Task: estimate the MACE-MPA-0 (machine-learned potential) result for Mn substituting for Mo in A15 Mo3Sn (Pm-3n) (1 in 24).
Answer: ΔE_sub 0.4 eV

Task: estimate the r²SCAN result for S substituting for Se (site 1 of 7) in Cd5Zn2Se7 (Cm) (1 in 21).
Answer: ΔE_sub -0.2 eV

Q: What does PBEsol+D3(BJ) give for Sr_{Rb} in rubidium lithium indium fluoride (Rb2LiInF6) (Fm-3m) (1 of 8 replaced) (remark: doubtful: it includes the strain energy of another functional's geometry)?
A: The ΔE_sub is -0.6 eV.

Task: estimate the MS-B86bl result for S_{O} (site 1 of 3) in yttrium iridium oxide (YIrO5) (C2/c) (1 of 20 replaced) (remark: doubtful: it includes the strain energy of another functional's geometry).
Answer: ΔE_sub 2.4 eV

Q: What does rVV10 give for Bi_{Se} (site 1 of 2) in VMo2Se2Te4 (P3m1) (1 of 8 replaced) (remark: doubtful)?
A: The ΔE_sub is 1.6 eV.

Task: estimate the GGA-PBEsol result for Ga substituting for Zn in CoPtZn2 (Fm-3m) (1 in 16) (remark: doubtful).
Answer: ΔE_sub -0.6 eV

Q: What does TM give for Ga_{Al} in intermetallic ZrNiCuAl (F-43m) (1 of 8 replaced) (remark: doubtful: it includes the strain energy of another functional's geometry)?
A: The ΔE_sub is 0.0 eV.

Q: What does r²SCAN give for W_{Cr} in SrCrO4 (strontium chromate) (I4_1/a) (1 of 4 replaced)?
A: The ΔE_sub is -2.0 eV.

Task: estimate the GGA-PBEsol result for K_{La} (13-fold site) in intermetallic Mg4La2RhAg (Amm2) (1 of 8 replaced).
Answer: ΔE_sub 1.4 eV

Task: estimate the HSE result for Cd_{Ga} in potassium lithium gallium arsenide (K2LiGaAs2) (Cmce) (1 of 4 replaced) (remark: doubtful: it includes the strain energy of another functional's geometry).
Answer: ΔE_sub 1.2 eV

Task: estimate the r²SCAN+SOC result for Ga substituting for Si in Ni6SiS2 (I4mm) (1 in 4) (remark: doubtful: it includes the strain energy of another functional's geometry).
Answer: ΔE_sub 0.4 eV

Q: What does r²SCAN+rVV10 give for Fe_{V} in hafnium titanium vanadium nitride (HfTi3VN5) (R3m) (1 of 4 replaced) (remark: doubtful: the cells may be in different spin or electronic states, so their differences needn't come from the stated change)?
A: The ΔE_sub is 1.5 eV.

Task: estimate the HSE result for Ge_{Hg} in hexagonal mercuric oxide (1 of 12 replaced) (remark: doubtful: it includes the strain energy of another functional's geometry).
Answer: ΔE_sub -1.9 eV

Task: estimate the PBEsol+D3(BJ) result for Mg_{Zn} (site 1 of 2) in Zn2Cd4STe5 (P1) (1 of 6 replaced) (remark: doubtful: it includes the strain energy of another functional's geometry).
Answer: ΔE_sub -1.2 eV

Task: estimate the r²SCAN result for Li_{Mg} (next to 2 Ca and 10 Mg) in intermetallic CaMg14Hf (P-6m2) (1 of 28 replaced).
Answer: ΔE_sub 0.0 eV

Q: What does vdW-DF-C09 give for Mo_{Si} in B20 ruthenium monosilicide (1 of 16 replaced) (remark: doubtful: it includes the strain energy of another functional's geometry)?
A: The ΔE_sub is 2.1 eV.